Calculated properties

W$_2$MoN$_3$ [P$\bar{6}$m2]
functional: r2SCAN
volume: 10 Å³/atom